{"formula": "AlB3N4", "sg": "Pmm2, #25", "case": "at 8 GPa", "xc": "PBE+D3(BJ)", "cell length a [Å]": 2.618, "b lattice parameter [Å]": 5.642, "lattice parameter c [Å]": 4.681, "volumetric mass density [g/cm3]": 2.772, "mean nearest-neighbour (NN) spacing [Å]": 1.490, "min. Al–1NN distance [Å]": 1.653}
{"formula": "TaW2Mo2", "sg": "C2/m, #12", "case": "+1.6% biaxial strain in the (001) plane, other dimensions held", "xc": "DFT (PBEsol)", "N(E) within ~0.2 eV of EF [states/eV per atom]": 0.444, "E_strain [meV per atom]": 15.44, "⟨σ∥⟩ (tension positive) [GPa]": 9.569}